Formula	Symmetry	System	Method	Electron affinity [eV]
GaAcF$_{6}$	No. 166	(11$\bar{2}$0) surface plane, 10.7 Å thick	HSE06	2.2
AlGa$_{4}$N$_{3}$P$_{2}$	No. 5	(100) surface plane, 11.5 Å thick	optB88-vdW	5.0
ScLiI$_{4}$	No. 12	2D sheet, 4 monolayers	rVV10	4.7
imiterite (Ag2HgS2)	P21/c	(010) surface, 11.8 Å film	PBEsol	4.8